Calculations on cubic Ba2Ta2O7(111) surface [Fd-3m] with r²SCAN yield a surface energy of 0.94 J m-2. Calculations on the (201) surface of Fe3Al8 [C2/c] with r²SCAN yield a surface energy of 1.54 J m-2. With r²SCAN, we obtain for triclinic Ru3Nb5O16(10-2) surface [P1] a surface energy of 1.38 J m-2. Calculations on monoclinic NaSc2HfTaN5(101) surface [Cm] with r²SCAN yield a surface energy of 1.20 J m-2. With r²SCAN, we obtain for monoclinic Ca10As2S7(10-1) surface [P21/c] a surface energy of 0.57 J m-2. Calculations on the (211) surface of TlTaO3 [Pm-3m] with r2SCAN+rVV10 yield a surface energy of 0.79 J m-2. With r2SCAN+rVV10, we obtain for rhombohedral K6Bi2O(11-20) surface [R-3] a surface energy of 0.36 J m-2. With r²SCAN, we obtain for the (101) surface of La2SiC [I-42d] a surface energy of 0.95 J m-2. Calculations on tetragonal Na7Be8MnSiO4(AsO4)7(110) surface [I-4] with r²SCAN (remark: may be polar) yield a surface energy of 1.18 J m-2. With r²SCAN, we obtain for the (10-1) surface of SrCa2O3 [C2/m] a surface energy of 0.70 J m-2. Calculations on monoclinic Cs3C14(001) surface [C2/m] (alternate slab termination) with r2SCAN+rVV10 yield a surface energy of 0.55 J m-2. With r²SCAN, we obtain for trigonal NaPb3SnV3O12(11-20) surface [P-3] a surface energy of 0.34 J m-2. Calculations on cubic V3Ru(331) surface [Fm-3m] with r²SCAN yield a surface energy of 3.22 J m-2. Calculations on orthorhombic MgTiN2(101) surface [Fdd2] with r²SCAN yield a surface energy of 1.19 J m-2. Calculations on orthorhombic MoPt(001) surface [Pmma] with r²SCAN yield a surface energy of 2.38 J m-2. Calculations on monoclinic NaNbS6(010) surface [Cc] with r2SCAN+rVV10 yield a surface energy of 0.24 J m-2. Calculations on hexagonal La5Ge3C(10-12) surface [P63/mcm] with r²SCAN yield a surface energy of 0.79 J m-2. With r²SCAN, we obtain for the (11-23) surface of K3B6O10Br [R3m] (remark: perhaps lowered by a distortion) a surface energy of 0.84 J m-2. Calculations on the (111) surface of Co15Ga16Sn [Fm-3m] with r²SCAN yield a surface energy of 1.21 J m-2. With r²SCAN, we obtain for cubic Hf2Co(311) surface [Fd-3m] (NM calculation) a surface energy of 2.12 J m-2. With r²SCAN, we obtain for monoclinic BaTi3O7(001) surface [P21/m] a surface energy of 0.86 J m-2. Calculations on the (100) surface of Gd3NTe3 [Pnma] with r2SCAN+rVV10 yield a surface energy of 0.34 J m-2. With r²SCAN, we obtain for the (10-12) surface of KMgBi [P63/mmc] a surface energy of 0.25 J m-2. With r²SCAN, we obtain for rhombohedral TaW2Mo2(01-18) surface [R-3m] a surface energy of 3.45 J m-2.